{"formula": "H-terminated Si(111) (one H per surface Si atom)", "case": "etch step (*Si)3Si• + IF5(g) → (*Si)3SiF + IF4(g) (the dangling bond taking F from IF5), cell area 1.15 nm²", "xc": "rev-vdW-DF2//r²SCAN+rVV10", "remark": "not checked against measurements; a state is metallic, and so sensitive to the k-mesh", "reaction energy before product desorption (relative to isolated reactants) [eV]": -2.72, "desorption energy E_des of the volatile product [eV]": 0.80}
{"formula": "reaction CH3OH* + Cl* → CH3O* + HCl* on Mo(321) precovered with 7.2 Cl per nm²", "case": "supercell area of 1.11 nm²", "xc": "rev-vdW-DF2", "remark": "not checked against measurements", "ΔEr (each adsorbed species calculated separately) [eV]": 0.84}
{"formula": "amorphous sp²-bonded BN", "case": "reaction B-N + HBr → B-Br + H-N of one molecule with one B-N bond, lowest found in a search over such bonds", "xc": "rev-vdW-DF2 on r²SCAN+rVV10 geometries", "remark": "the same calculation in r2SCAN+rVV10 missed its lab check on reaction energies; the glass is a bond-switching model", "ΔE_rxn (vs. free molecule + empty glass, negative = favourable) [eV]": -2.00}
{"formula": "reaction Al(acac)* → Al* + acac* on Al-terminated Ni2Al3(10-11)", "case": "acac: acetylacetonate", "xc": "r²SCAN+rVV10//rev-vdW-DF2", "remark": "this method puts whole depositions too far uphill", "ΔEr (each adsorbed species calculated separately) [eV]": -0.50}
{"formula": "the reaction Rh(cyclo[CCH2CH2CHCHCH2CH2CH])* → Rh* + cyclo[CCH2CH2CHCHCH2CH2CH]* on Rh(100)", "xc": "r²SCAN+rVV10//rev-vdW-DF2", "remark": "this method puts whole depositions too far uphill", "ΔEr (each adsorbed species calculated separately) [eV]": 0.12}
{"formula": "bare monoclinic WO3(001)", "case": "reaction N2H4 → NHNH2* + H* (dissociative adsorption), 1.08 nm² supercell", "xc": "r²SCAN+rVV10", "remark": "not checked against measurements; a structure isn't fully relaxed; charge probably enters the slab's conduction band, so it's sensitive to the k-mesh and method; its electronic state is in doubt", "reaction energy relative to the separated reactants, product at the best site found [eV]": -1.03}
{"formula": "α-cristobalite SiO2(101) surface with 4.9 single silanol groups/nm²", "case": "reaction O-Mg(C5H5)* + N2H4 → O-Mg(NHNH2)* + CpH (co-reactant's ligand exchange; following O-H* + MgCp2 → O-Mg(C5H5)* + CpH; the grafted Mg is bonded to one O and one OH of the surface), cell area 1.63 nm²", "xc": "r²SCAN+rVV10", "remark": "not checked against measurements; other bonds change too", "overall reaction energy ΔE (isolated reactants → isolated products) [eV]": 0.20, "reaction energy ΔEr before product desorption, referenced to the separated reactants [eV]": -0.57, "desorption energy of the gaseous byproduct [eV]": 0.77}
{"formula": "splitting of surface-bound N2O into surface-bound NO and N on the ruthenium (0001) surface already carrying 1.9 cyclopentadienyl ligands per square nanometer", "case": "supercell area of 1.59 nm²", "xc": "r²SCAN+rVV10//rev-vdW-DF2", "remark": "not checked against measurements", "ΔEr (each adsorbed species calculated separately) [eV]": -2.08}
{"formula": "MoO2Br2* + Si* ⟶ MoO2Br* + SiBr* on the mixed Mo-Si termination of tetragonal MoSi2(110)", "xc": "rev-vdW-DF2", "remark": "this method puts whole depositions too far uphill", "ΔEr (each adsorbed species calculated separately) [eV]": 0.48}
{"formula": "the reaction CHCN* → CH* + CN* on Al-terminated NiAl(100)", "xc": "r²SCAN+rVV10//rev-vdW-DF2", "remark": "not checked against measurements", "ΔEr (each adsorbed species calculated separately) [eV]": 0.22}
{"formula": "the reaction Ta(CH3O)4(NH2)* → Ta(CH3O)4(NH)* + H* on N-terminated ε-TaN(10-11)", "xc": "rev-vdW-DF2", "remark": "this method puts whole depositions too far uphill; a bond is so stretched that an adsorbate may be little more than its pieces", "ΔEr (each adsorbed species calculated separately) [eV]": -1.03}
{"formula": "the reaction SiH3N(C(CH3)(NCH(CH3)2))(CH(CH3)2)* → iPr-amd* + SiH3* on Cu(111)", "case": "iPr-amd: N,N'-diisopropylacetamidinate", "xc": "rev-vdW-DF2", "remark": "not checked against measurements; a lower, chelated state may have been missed", "ΔEr (each adsorbed species calculated separately) [eV]": -0.10}
{"formula": "hydroxylated monoclinic HfO2(-111), with 2.3 terminal OH and 2.3 bridging OH per nm²", "case": "reaction O-H* + FeCp2 → O-Fe(C5H5)* + CpH (first ligand exchange), 1.31 nm² cell", "xc": "r²SCAN+rVV10", "remark": "not checked against measurements; the path was followed in a higher electronic state", "energy of the adsorbed products relative to the separated reactants, before desorption [eV]": 0.66, "desorption energy E_des (gaseous product) [eV]": 0.12}
{"formula": "the reaction SiF* → F* + Si* on Si-terminated ZrSi2(021) (axes c < a < b)", "xc": "rev-vdW-DF2", "remark": "not checked against measurements", "ΔEr (each adsorbed species calculated separately) [eV]": 0.03}
{"formula": "Si0.5Ge0.5(100)(2×1) with two H per dimer (one on each atom)", "case": "etch step (*GeH)(*Si)2SiH + F2(g) → (*Si)2SiHF + *GeHF (F2 breaking the Si-Ge dimer bond), Si site, nearest neighbors before the step: H 1.49 Å, Si 2.35 Å, Si 2.36 Å, Ge 2.46 Å, bond broken: 2.46 Å, cell area: 1.22 nm²", "xc": "r²SCAN+rVV10", "remark": "not checked against measurements; one random arrangement of the alloy", "ΔE_rxn from isolated reactants to product [eV]": -7.09}
{"formula": "GaF3(01-12) with an extra GaF3 formula unit", "case": "ligand transfer F* + Si(CH3)4 → CH3* + SiF(CH3)3, which hands CH3 to the added Ga atom (originally bonded to 6 F), 2.01 nm² supercell", "xc": "HSE06-D3(BJ)//r²SCAN+rVV10", "remark": "not checked against measurements; a surface atom is also pulled from its site; the product has a lower form", "overall reaction energy, separated reactants to separated products [eV]": -0.89, "desorption energy of the product molecule [eV]": 1.28}